Computed values

Q: What does r²SCAN give for Li2MoTe3 [Cm]?
A: The calculated density is 5.68 g/cm³, the energy above the lowest-energy combination of other phases is 179 meV per atom, the atomization energy per atom is 3.17 eV atom⁻¹ and the density of states at the Fermi energy is 0.22 per eV per atom.

Task: estimate the r²SCAN result for CaY2Ag2O5 [P21/c].
Answer: calculated density 5.33 g/cm³, energy above the lowest-energy combination of other phases 12 meV per atom and atomization energy per atom 5.64 eV atom⁻¹

Task: estimate the r²SCAN result for Tb2MgS4 [Cmc21].
Answer: calculated density 5.11 g/cm³ and energy above the lowest-energy combination of other phases 18 meV per atom
In the lab, Tb2MgS4 (MnY2S4 type) shows a density of 5.15 g/cm³ (X-ray).

Q: What does r2SCAN+rVV10 give for SnSbTe [R-3m]?
A: The calculated density is 6.22 g/cm³, the energy above the lowest-energy combination of other phases is 14 meV per atom, the atomization energy per atom is 3.10 eV atom⁻¹ and the density of states at the Fermi energy is 0.04 per eV per atom.